DFT results

Calculations on Eu3Pt13B2 [P6/mmm] with r²SCAN+rVV10 (remark: the magnetic order is undecided) yield a largest atomic moment of 6.66 μB, a magnetisation of 0.75 T, a size of the spin polarisation at Fermi level of 36 % and a lead of parallel spins over the best other order of 4 meV per magnetic atom.

Calculations on Zr7Mo16SiO64 [C2/m] with HSE yield a theoretical band gap with spin-orbit coupling of 4.30 eV.

Calculations on Y₂(CN₂)₃ [R3̄c, rhombohedral] with r²SCAN yield an energy of formation of -0.93 eV/atom.

With RPBE, we obtain for a (010) slab of thallium lead selenide (TlPb₃Se₄) [Cmmm, orthorhombic] (remark: relaxed again to a volume 9% larger than its try's) an adsorption energy of O by RPBE of 1.77 eV.

Calculations on the Ta-Ir-Al compound Ta₃Ir₄Al [P4/mmm, tetragonal] with r²SCAN yield a volume of 15.2 Å³/atom.

Calculations on a (100) slab of calcium yttrium platinum silicide (CaYPt₄Si₄) [P4mm, tetragonal] with r²SCAN yield a surface energy of 1.29 J/m2.

With r²SCAN, we obtain for the Th-Ir compound ThIr₃ [Pm3̄m, cubic] a shear modulus of 117 GPa and a Young's modulus of 299 GPa.

Calculations on CdAu₂SnTe₂Se₂ [C2, monoclinic] with r²SCAN+rVV10 yield an energy of formation of -0.21 eV/atom.

Calculations on the (11-1) surface of Cs2SiSe4 [C2/m] with the study of adsorption in HSE06 (starting from r²SCAN's structures) yield an adsorption energy of H by HSE06 of 0.84 eV.

Calculations on zirconium copper silicide (ZrCuSi) [Pnma, orthorhombic] with r²SCAN yield an energy of formation of -0.71 eV/atom.

Calculations on LiSrN [Pnma] with r²SCAN+rVV10 yield an energy of formation of -0.65 eV/atom.

With r²SCAN, we obtain for pyrite-type RuTe₂(110) a surface energy of 1.17 J/m2.